First-principles data

DFT (r2SCAN) gives SnS-type Sn₂SeTe monolayer, SnSe side up and SnTe side down (paraelectric reference structure, lattice constants of the ferroelectric phase) (remark: not checked against measurements) an energy relative to the polar form of 157.49 meV per 4-atom cell.
r2SCAN+rVV10 predicts that SnS-structured monolayer PbSnSeTe with Sn and Te uppermost and Pb and Se lowermost (paraelectric reference structure, lattice constants of the ferroelectric phase) (remark: not checked against measurements) has an energy relative to the polar form of 2.44 meV per 4-atom cell.